Li2Co3NbO8 (P6_3mc, No. 186), under uniaxial strain of +1.2% in the [11-20] direction
functional: PET-OMat-S (machine-learned potential)
energy relative to the unstrained cell: 0.897 meV/atom
uniaxial stress, positive in tension: 2.456 GPa

Sc2GaAlO6 (Cm, No. 8), under uniaxial strain of -1% in the [010] direction
functional: MACE-MPA-0 (machine-learned potential)
energy relative to the unstrained cell: 0.947 meV/atom
uniaxial stress, positive in tension: -2.700 GPa